First-principles data

rock-salt LaP by DFT (PBEsol) → bulk modulus K 78 GPa; vs experiment: bulk modulus = 67 GPa
In2MgAs2 (R-3m, #166) by PET-MAD-S 1.6 (machine-learned potential) → bulk modulus K 55 GPa
Rh3Pb2Se2 (R-3m) by DFT (PBE) (remark: doubtful: it includes the strain energy of another functional's geometry) → heat of formation -0.28 eV atom⁻¹
MnS (I-4m2, #119), ε_biax = -2% in the (001) plane by DFT (PBE) → unit-cell edge length a 3.839 Å, lattice parameter c 5.531 Å, ρ 3.545 g/cm^3, avg. NN distance rNN 2.366 Å, minimum first-shell distance around S 2.366 Å, longest S bond length in the first coordination shell 2.366 Å; vs experiment: unstrained MnS (Fm-3m): density = 4 g/cm³
W3Ta2Ti (P2/m, #10), ε_biax = +2.4% in the (100) plane by EAM (force field) → E_strain 24.04 meV per atom, mean in-plane stress (negative in compression) 9.318 GPa
WO3 (Imma, #74) by DFT (PBEsol) → unit-cell edge length a 5.386 Å, unit cell dimension b 7.537 Å, lattice parameter c 5.329 Å, ρ 7.118 g/cm^3, avg. NN distance rNN 1.905 Å; vs experiment: WO3 (P21/c): density = 7.16 g/cm³ (crystalline, approximate)
Hf3Ge2 (P4/mbm, #127), ε_biax = -2% in the (110) plane by DFT (PBEsol) → DOS near EF (about ±0.2 eV) 0.664 states/eV per atom, E_strain 12.63 meV per atom, mean in-plane stress (negative in compression) -5.547 GPa
In2Ni3Au (P-6m2, #187) by MACE-MPA-0 (machine-learned potential) → heat of formation 0.05 eV atom⁻¹
RhBa3SbO7 (I4mm, #107) by MACE-MPA-0 (machine-learned potential) → volume per atom 15.8 Å³/atom
WPtSi (Pnma) by DFT (PBE) → ρ 15.30 g/cm^3, avg. NN distance rNN 2.398 Å, unit-cell edge length a 6.014 Å, unit cell dimension b 4.012 Å, lattice parameter c 7.322 Å, Pt-site bond length averaged over the 4 nearest neighbours 2.452 Å
GeS, atomically thin sheet by DFT (PBEsol) → electron affinity (EA) 3.31 eV
Ga3Al3As5Sb (P3m1) by DFT (PBEsol) (remark: without LO-TO splitting) → highest phonon wavenumber at q = 0 (without LO–TO splitting) 370 cm-1
NiCl2, sheet by rVV10 → heat of formation -0.78 eV atom⁻¹
Mg7MnAs4 (P-42m), at 2 GPa by DFT (PBE) → volume per atom 22.0 Å³/atom
Cd2PCl, atomically thin sheet, uniaxial strain εyy = +2.4%, y in-plane and ⊥ shortest lattice vector by DFT (PBEsol) (remark: doubtful) → vacuum work function 4.64 eV
ZnSiO3 ilmenite by rigid-ion Morse (force field) → C44 64.24 GPa
fluorite-type SiO2 (Fm-3m, #225) by DFT (PBE) → energy per atom referenced to the C2221 structure 1275 meV per atom
GaInS2 (P-6m2, #187) by HSE06@PBE → calculated E_gap 1.82 eV
SnGeSeTe, sheet, +3% uniaxial strain along a shortest lattice vector by HSE06@PBE → calculated E_gap 1.11 eV
WSSe, atomically thin sheet, biaxial strain ε∥ = -2% by DFT (PBE) (remark: without LO-TO splitting) → highest phonon wavenumber at q = 0 (without LO–TO splitting) 416 cm-1
Mg4GeBr4 (P-43m, #215) by DFT-LDA → volume per atom 28.1 Å³/atom
AlGaMgO4 (Imma, #74), ε_biax = +1% in the (001) plane by DFT (PBE) → unit-cell edge length a 5.890 Å, unit cell dimension b 5.972 Å, lattice parameter c 8.236 Å, ρ 4.241 g/cm^3, avg. NN distance rNN 1.959 Å, minimum first-shell distance around Al 1.929 Å
CdMgTe2 (P3m1, #156) by DFT (PBE) → lowest zone-center optical phonon frequency (negative if imaginary) 31.74 cm-1
ZrHfN2 (P-6m2, #187) by DFT (PBE) → DOS near EF (about ±0.2 eV) 0.271 states/eV per atom, average Fermi velocity 4.711 10⁵ m/s
LaF3 (Pnma, #62) by PET-OMat-S (machine-learned potential) → lowest zone-center optical phonon frequency (negative if imaginary) 75.06 cm-1
CuCsCl2 (Cmcm, #63) by HSE06 hybrid DFT → calculated E_gap 3.62 eV
PbGe7 (P3m1, #156) by optB86b-vdW → heat of formation 0.12 eV atom⁻¹
KLaCrO3 (C2), +1.6% biaxial strain in the (001) plane by DFT (PBEsol) → volume per atom 14.8 Å³/atom
Al12CuRu (Amm2, #38) by DFT (PBEsol) → lowest zone-center optical phonon frequency (negative if imaginary) -32.70 cm-1
Al3P2As (P3m1, #156) by DFT (PBE) → ρ 2.776 g/cm^3, avg. NN distance rNN 2.398 Å, unit-cell edge length a 3.945 Å, lattice parameter c 9.667 Å, Al-site bond length averaged over the 4 nearest neighbours 2.417 Å
PdTe2 (P-3m1, #164), ε_biax = -2% in the (0001) plane by DFT (PBE) → DOS near EF (about ±0.2 eV) 0.513 states/eV per atom, E_strain 7.064 meV per atom, mean in-plane stress (negative in compression) -2.243 GPa
V2HfBaO7 (Imma, #74) by HSE06 hybrid DFT → calculated E_gap 0.00 eV